Computed values

Interstitial Mo in wurtzite GaN in P63mc (charge +3, spin 3/2, about Cs symmetry, nucleus: Ga with 4 N at 1.82 to 2.21 Å, 1 Mo at 2.48 Å and 1 Ga at 2.62 Å, 2.48 Å from the atom with the most spin) was studied in PBEsol on HSE06 geometries, where its ⁶⁹Ga nuclear quadrupole coupling eQV_zz/h equals -58.3 MHz and its Voronoi atomic spin population ρ equals 0.054 electrons.

the cleavage of the Si–Si bond in the Si cluster model Si(SiH₃)(OH)₂-SiH₃ by aqueous F⁻ (with 1 more explicit water and 1 M etchant, adduct-forming associative path) was studied in r2SCAN-D4/SMD//B3LYP-D4 (remark: this method missed its lab check; with so few waters the separated reactants lie too high, so the etchant seems too reactive), where its Gibbs free energy of the reactant complex relative to the separated reactants at 25 °C equals -24.0 kJ mol⁻¹, its ΔG of TS1 for Si-F bond formation at 25 °C with respect to the separate reactants equals 0.3 kJ mol⁻¹, its relative Gibbs energy of intermediate 1 (adduct, 25 °C, separated reactants = 0) equals -13.8 kJ mol⁻¹, its G_rel of the second TS (Si–Si bond rupture, 25 °C, zero at the isolated reactants) equals -7.9 kJ mol⁻¹, its relative free energy of the bond-cleaved second intermediate bearing a new group on its center (25 °C, sum of isolated reactants set to zero) equals -22.2 kJ mol⁻¹ and its relative Gibbs energy of the third transition state (hydrogen transfer, 25 °C, separated reactants = 0) equals -23.9 kJ mol⁻¹.

Within RPBE on r2SCAN geometries, Mg on Mo's site in MoP in P-6m2 (remark: not checked against measurements) is found to have a Mg impurity formation energy, referenced to bulk Mg and bulk Mo of 1.56 eV.

The band of the antisymmetric Si-N stretch of N bonded to Hf and two Si (one mode per cell) at the reacting site after the step N-H* + HfBr4 → N-HfBr3* + HBr on β-Si₃N₄(0001) with surface densities of 6.0 nm⁻² for NH₂ and 6.0 nm⁻² for NH (supercell cross-section 1.5 nm²) was studied in rev-vdW-DF2 (remark: such values missed their lab check in r2SCAN+rVV10; the product may have lower forms), where its band position (harmonic approximation) equals 1020 1/cm.

polar orthorhombic (Pca21) Hf0.5Zr0.5O2 with Er on 6.25% of the cation sites and compensating vacancies on 1.56% of the O sites ((111) film at +2% biaxial strain, one quasi-random Hf15Zr15Er2O63 cell, uniform polarization reversal with oxygen crossing the cation planes, through Pbcm) was studied in HSE06 on r2SCAN+rVV10 geometries (remark: 4f levels left out), where its calculated VBM–CBM gap (at the transition state) equals 4.91 eV.

gaseous Sn(tBu)(NMe2)3 (name: (tert-butyl)tris(dimethylamido)tin) was studied in binary-encounter-Bethe (BEB) theory on G0W0 levels//ωB97X-D3(BJ) (remark: not checked against measurements), where its σ_ion (total, electron impact, 50 eV) equals 40.8 Å², its σ_ion (total, electron impact, 70 eV) equals 42.7 Å², its σ_ion (total, electron impact, 100 eV) equals 41.2 Å², its σ_ion (total, electron impact, 200 eV) equals 32.2 Å², its σ_ion (total, electron impact, 500 eV) equals 18.7 Å² and its σ_ion (total, electron impact, 1000 eV) equals 11.3 Å².

Within r2SCAN+rVV10, the reaction Ga-O + NH3 → Ga-NH2 + H-O of one molecule with one Ga-O bond in amorphous phase of Ga₂O₃ (single reaction site chosen for low ETS and low E_product, 1.79 Å bond, first shell of attacked Ga: 4 O, of leaving O: 2 Ga, θ(Ga–O–Ga) = 103°) (remark: this method missed its lab check on reaction energies; a learned potential made the glass; other bonds change too; the search is unsure in glasses with a metal; the attacked bond doesn't fully break; includes a lasting rearrangement of the glass) is found to have an energy of reaction from the separated gas molecule and glass, negative when energetically favored of -1.18 eV.

Within r2SCAN, an O atom (bonded to 1 In and 3 Ga at 1.91 to 2.16 Å) in amorphous indium gallium zinc oxide with an atomic ratio of In:Ga:Zn = 4:1:1 (quenched structure 7, no defects) (remark: such values missed their lab check; a learned potential made the glass) is found to have a C_Q (e²qQ/h) of ¹⁷O of -3.04 MHz and a ηQ of 0.57.

the reaction BH3* → BH2* + H* on Rh(211) precovered with 1.7 hfac per nm² (1.78 nm² cell, hfac: hexafluoroacetylacetonate) was studied in rev-vdW-DF2 (remark: this method missed its lab check on clean surfaces' barriers; the layer has a lower arrangement that the search missed; the search may have missed a lower arrangement of the layer), where its energy barrier for the surface reaction from the adsorbed initial state equals 0.26 eV and its reverse Ea relative to isolated adsorbed products equals 0.59 eV.

interstitial Ru inside the layer in free-standing monolayer 2H-WSe2 was studied in r2SCAN+rVV10, where its thermodynamically stable charge state with the Fermi level at mid-gap equals 0.00 e.

decomposition of adsorbed COOH to adsorbed CO and adsorbed OH on Hf/N-terminated HfN(100) was studied in optB88-vdW//rev-vdW-DF2 (remark: the same calculation in rev-vdW-DF2 missed its lab check), where its energy barrier for the surface reaction from the adsorbed initial state equals 0.40 eV.

Within PBEsol, rock-salt ZnO co-doped with 16.7 at.% Li and 16.7 at.% Sc (cation basis) (σ = 0, single SQS configuration, Zn₃₂Li₈Sc₈O₄₈) (remark: the same calculation in r2SCAN+rVV10 missed its lab check) is found to have an energy relative to the wurtzite phase of 3.8 meV per formula unit.

Within LAK with a full core hole on r2SCAN geometries, an O atom (neighbours Ga at 1.81 Å (which has 4 O), Ga at 2.03 Å (6 O), In at 2.20 Å (5 O)) in amorphous In-Ga oxide (In:Ga = 1:5) (defect-free, quenched sample 1, 1 eV broadening, energy scale calibrated to ZnO's measured peak) (remark: not checked against measurements; a learned potential made the glass) is found to have an O K-edge absorption cross section at the 1st of 4 peaks of 1.19 Mb, an absolute height of the 2nd of 4 peaks in the oxygen K-edge absorption spectrum of 0.76 Mb, a σ_peak (O K-edge XAS, peak 3 of 4) of 0.59 Mb and an O K-edge absorption cross section at the 4th of 4 peaks of 0.30 Mb.

Within harmonic transition-state theory on r2SCAN+rVV10//rev-vdW-DF2, the reaction SiH₃Cl* → SiH₃* + Cl* on Si-terminated Mo₃Si(110) precovered with 8.9 Cl per nm² (cell cross-section 1.35 nm^2) (remark: the same calculation in rev-vdW-DF2 missed its lab check on clean surfaces' barriers; the saddle has no imaginary mode on a rigid slab; the layer rearranges into a higher form than its reference, and a lower one may exist; DFT didn't follow the whole path) is found to have a log10 of the forward rate constant in s⁻¹ at 200 °C of -20.2, a log10 of the forward rate constant in s⁻¹ at 300 °C of -14.9, a log10 of the forward rate constant in s⁻¹ at 400 °C of -11.3 and a log10(sr) at 300 °C, with sr the reactive sticking coefficient without blocking by the layer of -27.1.

the CH₂CCHC adsorbate on the Si termination of HfSi(210) (axis convention b < c < a) was studied in rev-vdW-DF2 (remark: this method missed its lab check), where its ΔEf [CH₄(g)/H₂(g) reference] equals 4.22 eV.

Mo-for-Si substitution at the (113) twin interface in TiSi₂ with the C54 structure (Si replaced by the solute 1.8 Å from the plane of the boundary, one solute every 0.72 nm², axes a, b, c in order of increasing length) was studied in r2SCAN (remark: not checked against measurements), where its energy of the segregated solute minus that of the solute on a substitutional site in bulk TiSi₂ equals -0.70 eV.

An S atom (bonded to O and Cl, and to O of the surface; accepting an H bond from O) of intact adsorbed SOCl2 on hydroxylated (-111) surface of monoclinic HfO₂ with 2.3 terminal and 2.3 bridging OH groups per nm² (θ = 0.76 nm⁻²) was studied in r2SCAN ΔSCF on r2SCAN+rVV10 geometries (remark: its lab check passed, but had no case like this; partly dissociated, with a bond stretched by over 18%; at best metastable, as a reacted form is lower; less sure, as electrons probably drifted into a level that the hole pulls down), where its S 2p3/2 binding energy (referenced to the vacuum level of the adsorbate-free surface, calibrated to one measured line) equals 171.96 eV.

the reaction Ni(EtCp)* + H* → Ni* + EtCpH* on Al-terminated Ni2Al3(10-11) (EtCpH: 1-ethylcyclopentadiene) was studied in harmonic transition-state theory on optB88-vdW//rev-vdW-DF2 (remark: the same calculation in rev-vdW-DF2 missed its lab check on barriers; the surface itself rearranges; the saddle is only one stage's, and another may be higher; a lower minimum than the products' lies just after the saddle; DFT didn't follow the whole path), where its log10(k_rev/s⁻¹) at 300 °C, per site at unit coverages equals -2.8.

Co (cobalt) in P6₃/mmc ([1-100] shear on (0001) at fixed hydrostatic p = 4 GPa, other σij relaxed, σ and ε taken with respect to the unsheared state at p) was studied in PBEsol, where its enthalpy per atom relative to the unsheared state at a shear strain of 14% equals 51.3 meV/atom.

the aqueous-phase reaction of HF₂⁻ with SiF₃-SiH₂F (Si cluster model) that breaks the Si-Si bond (plus 3 explicit H2O, etchant conc. 1 M, proceeding associatively) was studied in ωB97M-V/C-PCM//B3LYP-D4 (remark: this method missed its lab check), where its Gibbs free energy of the reactant complex relative to the separated reactants at 25 °C equals 33.9 kJ mol⁻¹, its ΔG‡(TS1) vs. separated reactants (Si–O formation + H transfer, 25 °C) equals 36.8 kJ mol⁻¹, its relative Gibbs energy of intermediate 1 (adduct, 25 °C, separated reactants = 0) equals -10.2 kJ mol⁻¹, its Gibbs energy of the second transition state relative to the separated reactants (Si-F forms, Si-O breaks and 3 H transfers, 25 °C) equals 19.7 kJ/mol, its ΔG(separated reactants → adduct Int2) at 25 °C equals -24.9 kJ mol⁻¹ and its ΔG(25 °C) for separated reactants → TS3 (H transfer accompanying Si–F formation) equals -4.6 kJ mol⁻¹.

Within rev-vdW-DF2, C on an outer site of N in free-standing monolayer MoSi2N4 is found to have a thermodynamically stable charge state with the Fermi level at mid-gap of -1 e.

Within CCSD(T)//ωB97X-D3(BJ), the gas-phase dissociative ionization e⁻ + BF3(py) → BF2(py)⁺ + F + 2 e⁻ (py: pyridine) (remark: not checked against measurements) is found to have a 0 K thermochemical threshold energy of 11.80 eV.

Within RPBE at r2SCAN's lattice, the Ti–B complex (Ti(Mg)–B(Mg)) in MgO (magnesium oxide) in Fm-3m (Cs geometry, charge q = +3) is found to have a ⟨d(B–O)⟩ over 3 O neighbors of the defect B of 1.416 Å.

Within r2SCAN, an O atom (bonded to 1 In and 2 Zn at 1.90 to 2.15 Å) in amorphous ternary oxide containing indium and zinc in a mole ratio of 1 to 5 (quenched structure 6, no defects) (remark: such values missed their lab check; a learned potential made the glass) is found to have a C_Q (e²qQ/h) of ¹⁷O of 4.45 MHz and a ηQ of 0.88.